Task: estimate the r2SCAN+rVV10 result for InGaAl2Cl8 (P-3m1).
Answer: formation energy -1.50 eV/atom

Q: What does r2SCAN + spin-orbit coupling give for Ti4Fe2O (Fd-3m)?
A: The orbital moments (spins along a, Fe) is 0.035 μB.

Q: What does DFT (r2SCAN) give for NiIr2Ge3 (R-3c)?
A: The electrons per atom (filled shells, Ni 3d) is 8.9, the band centre from the Fermi level (filled shells, Ni 3d) is -1.99 eV, the electrons per atom (filled shells, Ir 5d) is 8.1, the band centre from the Fermi level (filled shells, Ir 5d) is -3.29 eV, the electrons per atom (filled shells, Ge 4s) is 1.5 and the band centre from the Fermi level (filled shells, Ge 4s) is -9.25 eV.

Q: What does DFT (r2SCAN) give for CePd2Zn3 (P6/mmm)?
A: The colour CIELAB (L*) is 80, the colour CIELAB (a*) is 2, the colour CIELAB (b*) is 14 and the colour CIELAB (C*) is 14.